First-principles data

## MnNi6Zn [P-6m2], -3.6% uniaxial strain along [1-100], other dimensions held
PBEsol+DMFT results
largest screened d-shell local moment in the paramagnetic phase: 3.328 μB
maximum instantaneous local moment of a d shell: 3.533 μB

## ordered Nb0.125Ta0.875 [P4/mmm]
PBEsol+DMFT results
largest screened d-shell local moment in the paramagnetic phase: 0.139 μB
maximum instantaneous local moment of a d shell: 1.732 μB
quasiparticle mass enhancement factor m*/mb: 1.015

## CsCl-type iron monoaluminide, -2% uniaxial strain along [110]
PBEsol+DMFT results
largest screened d-shell local moment in the paramagnetic phase: 0.576 μB
maximum instantaneous local moment of a d shell: 1.720 μB
quasiparticle mass enhancement factor m*/mb: 1.744

## IrPd2 [I4/mmm]
PBEsol+DMFT results
largest screened d-shell local moment in the paramagnetic phase: 0.062 μB
maximum instantaneous local moment of a d shell: 0.768 μB
quasiparticle mass enhancement factor m*/mb: 1.060